* Hf3S5Se [Cm]: r2SCAN (remark: doubtful: it includes the strain energy of another functional's geometry) formation energy -1.79 eV per atom
* AgSb2Cl12 [P-1]: HSE06+D3(BJ) formation energy -0.69 eV per atom
* Hf2TaSnS8 [P3m1]: LDA formation energy -1.42 eV per atom
* titanium tin sulfide TiSn2S6 [#162]: HSE06 (remark: doubtful: it includes the strain energy of another functional's geometry) formation energy -0.68 eV per atom
* Sc5SiTe4 [#87]: r²SCAN+D3(BJ)-ATM+SOC (remark: doubtful: it includes the strain energy of another functional's geometry) formation energy -1.28 eV per atom
* Al6N2P3Sb [Pm]: OFR2 (remark: doubtful: it includes the strain energy of another functional's geometry) formation energy -0.61 eV per atom
* Si7C5Ge2 [#160]: rVV10 formation energy 0.09 eV per atom
* Co2Rh3Al4 intermetallic [#47]: PET-OMat-S (machine-learned potential) formation energy -0.31 eV per atom